When Na2ZnSnTe4 in I-4 is calculated with DFT (PBEsol) (remark: doubtful: it relaxed to a cell whose proportions differ from the given one's by over 8%), the E_form is -0.5 eV/atom.

When CrRh in Pm-3m is calculated with MACE-MPA-0 (machine-learned potential), the E_form is 0.1 eV/atom.

When SrMnNiGe2 in C2 is calculated with HSE06 hybrid DFT (remark: doubtful: it includes the strain energy of another functional's geometry), the E_form is -0.3 eV/atom.

We ran PET-OMat-S (machine-learned potential) on VMoWReSe8 in Pmm2 (remark: doubtful: it includes the strain energy of another functional's geometry) and found that its E_form is -0.5 eV/atom.

We ran r2SCAN meta-GGA on WC (tungsten monocarbide) in P6_3/mmc and found that its E_form is 0.0 eV/atom. As measured, WC (P-6m2) has a formation enthalpy of -41 kJ/mol (298 K).

When ScAgTe2 in P3m1 is calculated with DFT (PBEsol), the E_form is -0.7 eV/atom.

We ran PET-MAD-S 1.6 (machine-learned potential) on CdZrF6 in R-3 (remark: doubtful: it relaxed to a cell whose proportions differ from the given one's by over 8%) and found that its E_form is -3.5 eV/atom.

When RbCeTe2 in R-3m is calculated with r2SCAN meta-GGA, the E_form is -1.6 eV/atom.

We ran vdW-DF on Pb3Sn2Se5 in I4/mmm (remark: doubtful: it includes the strain energy of another functional's geometry) and found that its E_form is -0.6 eV/atom.

We ran vdW-DF3-opt1 on Hf4BN3 in Pm-3m and found that its E_form is -1.8 eV/atom.

We ran PET-OMat-S (machine-learned potential) on VRuCoSi3 in Pmm2 and found that its E_form is -0.4 eV/atom.

When MnFe15 in Pm-3m is calculated with DFT (PBEsol), the E_form is 0.0 eV/atom.

When Cu3BrI2 in Imm2 is calculated with MS-PBEl, the E_form is -0.1 eV/atom.

We ran OFR2 on GeSi2 in Cmcm (remark: doubtful: it includes the strain energy of another functional's geometry) and found that its E_form is 0.5 eV/atom.

When Pb2ZrHfO6 in P4mm is calculated with DFT (PBEsol), the E_form is -2.6 eV/atom.

When Ni3AgCu2Au2 in R3m is calculated with r2SCAN meta-GGA, the E_form is 0.1 eV/atom.